{"compound": "orthorhombic NbO5As", "space_group": "No. 62", "method": "r2SCAN meta-GGA", "stiffness matrix element C11 [GPa]": 214, "stiffness matrix element C12 [GPa]": 75.3, "stiffness matrix element C13 [GPa]": 83.2, "stiffness matrix element C22 [GPa]": 201, "stiffness matrix element C23 [GPa]": 82.5, "stiffness matrix element C33 [GPa]": 159}
{"compound": "hexagonal NaBC", "space_group": "No. 187", "method": "r²SCAN shifted to the HSE06 gap", "refractive index at 589 nm (E ⊥ c)": 3.97, "n_c(589 nm)": 2.10}
{"compound": "tetragonal Ir2HoSi2", "space_group": "No. 129", "method": "r2SCAN meta-GGA", "stiffness matrix element C11 [GPa]": 282, "stiffness matrix element C12 [GPa]": 159, "stiffness matrix element C13 [GPa]": 150, "stiffness matrix element C33 [GPa]": 298, "stiffness matrix element C44 [GPa]": 71.1, "stiffness matrix element C66 [GPa]": 75.2}
{"compound": "orthorhombic Al5Rh2Sr", "space_group": "No. 71", "method": "r2SCAN meta-GGA", "mean atoms-in-molecules (AIM) charge on Sr [e]": 1.36, "mean atoms-in-molecules (AIM) charge on Rh [e]": -3.97, "mean atoms-in-molecules (AIM) charge on Al [e]": 1.32}